Computed values

Task: estimate the r2SCAN ΔSCF on HSE06 geometries result for a Si atom (bonded to 3 Si at 2.35 to 2.41 Å; 0.0 Å from the defect's centre; 0.9 Å into the Si from the interface) at a Si dangling bond (backed by three Si, a model of the Pb1 centre) (charge -1; 0.9 Å into the Si from the interface) in a stack of SiO2 on Si(001) (model 2) (remark: atoms' shifts narrowly missed their lab check; one small model of the interface; the frozen core made Si's shifts 12% too large in test molecules).
Answer: defect-induced shift in the Si 2p binding energy of the same atom -1.67 eV